{"compound": "tetragonal potassium azide", "method": "HSE06 hybrid DFT", "net magnetic moment μ [μB/atom]": 0.00}
{"compound": "Ag1 Hg1 Te2 Tl1", "space_group": "Pnma", "method": "r²SCAN+rVV10", "density ρ [g/cm³]": 8.60, "ΔE vs. competing phases [meV per atom]": 12, "energy of cohesion [eV atom⁻¹]": 2.46}
{"compound": "Al1 As1 Be1 Te1", "space_group": "Pmn21", "method": "r²SCAN+rVV10", "calculated electronic band gap [eV]": 2.09}
{"compound": "Be3 Nb1", "space_group": "R-3m", "method": "GGA-PBE", "heat of formation [eV atom⁻¹]": -0.23}